Compound  Space group  System  Method  Remark  Result  experiment
CaAl2P2  P63/mmc  (21-30) surface  r2SCAN meta-GGA  -  E_surf 0.98 J/m^2  -
YNi4Ge2 (210) surface  P4_2/mnm  non-spin-polarized  r2SCAN meta-GGA  -  E_surf 1.67 J/m^2  -
Cd3TeSe2  P3m1  start: r²SCAN, carriers: electrons  G₀W₀@r2SCAN, with spin-orbit coupling where it matters, averaged at 300 K, over all directions  -  average electron effective mass me* from G0W0 0.113 mₑ  -
ZnCr2Te4  Fd-3m  -  r2SCAN meta-GGA  -  E_f -0.49 eV per atom  -
1T-IrTe2  -  -  rev-vdW-DF2  -  D_calc 10.08 g/cc; decomposition energy (negative if stable) 25 meV/atom; total density of states (TDOS) at EF 0.61 per eV per atom  density 10.3 g/cm³ (X-ray density)
CaFe2O4-type BaDy2S4  -  -  HSE06 hybrid DFT  without LO-TO splitting  highest-frequency Γ mode without LO–TO splitting 327 cm-1  -
kesterite Cu2BeSnS4  -  temperature: 300  r2SCAN+rVV10  -  κph ∥ c (300 K, BTE, r2SCAN) 7.46 W/m-K  -
Nb5Al2C3  R-3m  -  r2SCAN meta-GGA  -  transport spin polarisation Pt (negative for minority spin) 0.00 %; ħω_p (minimum over directions) 1.27 eV; maximum plasma frequency over all directions 3.94 eV; resistivity × mean free path (ρλ) 22.8 10⁻¹⁶ Ω m²; resistivity–mean free path product along the most favorable axis 16.2 10⁻¹⁶ Ω m²; resistivity scaling figure of merit ρ0 × λ (worst axis) 117.9 10⁻¹⁶ Ω m²  -
WGe2 (110) surface  I4/mmm  -  r2SCAN meta-GGA  -  E_surf 1.85 J/m^2  -
FeSi4P4  P1  -  r2SCAN's bands fitted to HSE06's (with spin-orbit coupling)  -  band-gap energy of the bands employed, from HSE06 with spin-orbit coupling (SOC) 1.76 eV  -
Zn2Ni11O13  Immm  -  Boltzmann equation in r2SCAN+U  without scattering by spins  κl,avg at T = 300 K from r²SCAN+U 23.32 W/m-K  -
Cu2Al3  P-3m1  -  r2SCAN meta-GGA  -  mean atomic volume 14.5 Å³ per atom  -
rock-salt ScAs  -  -  r2SCAN meta-GGA  -  E_f -1.59 eV per atom  formation enthalpy -272.7 kJ/mol, or -1.413 eV/atom (NaCl type, 298 K)
ThSiO4  P21/c  -  r2SCAN+rVV10  -  modulus of rigidity (G) 74 GPa; modulus of elasticity 193 GPa  -
CuPt2S4  P2/m  -  r2SCAN meta-GGA  -  E_f -0.44 eV per atom  -
sulvanite Cu3NbTe4  P-43m  -  r2SCAN meta-GGA  -  κ_lat along the a axis at 300 K from the phonon Boltzmann equation in r2SCAN 5.01 W/m-K; BTE-calculated b-direction phonon thermal conductivity κph at 300 K in r2SCAN 5.01 W/m-K; κph ∥ c (300 K, BTE, r2SCAN) 5.01 W/m-K; phonon mean free path at which the normalized cumulative κL reaches 0.5 (BTE with r2SCAN, T = 300 K) 81.7 nm; direction-averaged phonon thermal conductivity of the isotopically pure crystal at 300 K from the Boltzmann transport equation with r2SCAN 5.09 W/m-K; r2SCAN BTE 4ph share of heat-carrying phonon scattering at T = 300 K 8.5 %  -
Al2SiTe  I-42d  temperature: 300  Boltzmann equation in PBEsol  -  mean κL at 300 K (BTE, PBEsol) 13.50 W/m-K; lattice thermal conductivity along the least conductive direction at 300 K (BTE, PBEsol) 11.99 W/m-K; PBEsol-BTE phonon thermal conductivity anisotropy factor (maximum/minimum) at T = 300 K 1.19; average phonon linewidth-to-frequency ratio at 300 K from the Boltzmann transport equation with PBEsol 0.90 %; coherence fraction κC/κL at 300 K (PBEsol, BTE) 1.00 %  -
LiGe3SbTe5  R3m  -  Boltzmann equation in r2SCAN  -  off-diagonal fraction κOD/κL at 300 K (BTE, r2SCAN) 27.79 %; max-to-min anisotropy ratio of the phonon thermal conductivity at 300 K from r²SCAN BTE calculations 3.26; lowest directional κL at 300 K (r2SCAN) 0.342 W/m-K; mean ratio of phonon line width to phonon frequency at 300 K (DFT-BTE, r2SCAN) 7.24 %; direction-averaged lattice contribution to the thermal conductivity at 300 K from Boltzmann transport theory at the r2SCAN level 0.86 W/m-K  -
Ca2Rh3Ge  R-3m  -  DFT (PBEsol)  -  logarithmic average phonon frequency ω_log 14.7 meV; clean-limit London penetration depth 57 nm; ξ0 (clean limit) 3777 nm; λep⟨(ħω)²⟩ 98 meV²  -
CaC2  I4/mmm  -  r2SCAN meta-GGA  -  E_f -0.14 eV per atom  formation enthalpy -14.1 kcal/mol (tetragonal)
BaLaCu10  Pmmm  -  r2SCAN meta-GGA  -  ħω_p (minimum over directions) 3.39 eV; maximum plasma frequency over all directions 5.44 eV; plasma energy along the a direction 5.44 eV; Drude plasma frequency for E ∥ b 3.57 eV; c-axis plasma frequency 3.39 eV; rms group velocity of electrons at the Fermi energy 4.80 10⁵ m/s  -
Ni2Ge  Pnma  -  r2SCAN meta-GGA  -  mean atomic volume 11.6 Å³ per atom  -
ordered Mg0.25Cd0.75Te (124) surface  Amm2  -  r2SCAN meta-GGA  -  E_surf 0.30 J/m^2  -
LiVN2  Pna2_1  -  r2SCAN meta-GGA  -  maximum directional lattice thermal conductivity at 300 K from the Boltzmann transport equation with r2SCAN 15.57 W/m-K  -
K5Na3Nb5W3O24  P1  -  G₀W₀@r2SCAN  -  quasiparticle band narrowing at the Fermi energy (G₀W₀ on top of r²SCAN) 2 %; occupied bandwidth from G₀W₀ on top of r²SCAN 1.04 eV; G0W0 quasiparticle weight at the Fermi level (r2SCAN starting point) 0.645  -
ZnIn5S8  F-43m  -  r2SCAN+rVV10  -  E_f -0.75 eV per atom  -
Y3ZrN4 (01-15) surface  R-3m  -  r2SCAN meta-GGA  -  vacuum work function 2.22 eV  -
NdPd4As2  P4_2/mnm  -  r2SCAN, for the best-conducting or the mean polarisation  above a zero of ε1 at 2.93 eV that is too damped to count  lowest plasmon energy for the most conductive or the average polarisation 14.00 eV  -
BaPr2NiO5  Immm  -  Boltzmann equation in r2SCAN+U  -  mean relative phonon linewidth at 300 K (r2SCAN+U) 9.6 %  -
NbWB2  Amm2  -  r2SCAN meta-GGA  -  D_calc 11.44 g/cc; decomposition energy (negative if stable) -11 meV/atom; atomization energy per atom 7.31 eV per atom; total density of states (TDOS) at EF 0.36 per eV per atom  -
Mn6Ga2C  P4/mmm  -  r2SCAN meta-GGA  -  fraction of the positive contribution to thermal expansion canceled by modes with negative Grüneisen parameters at 300 K (r2SCAN) 0.00 %; mean linear thermal expansion coefficient at 300 K within the full quasi-harmonic approximation (r2SCAN) 12.2 ppm/K  -
NaSn4Se8  R-3m  -  r2SCAN+rVV10  -  transport spin polarisation Pt (negative for minority spin) 0.00 %; rms group velocity of electrons at the Fermi energy 5.16 10⁵ m/s; ħω_p (minimum over directions) 1.22 eV; resistivity × mean free path (ρλ) 46.4 10⁻¹⁶ Ω m²; resistivity–mean free path product along the most favorable axis 34.4 10⁻¹⁶ Ω m²; resistivity scaling figure of merit ρ0 × λ (worst axis) 154.7 10⁻¹⁶ Ω m²  -